With r2SCAN+U, we obtain for triclinic Li16Mn7NbTe8O48 in P1, triclinic a volume of 9.6 Å³/atom.
Calculations on orthorhombic Hf3Bi2Sb in Cmcm, orthorhombic with r2SCAN yield a volume of 24.0 Å³/atom.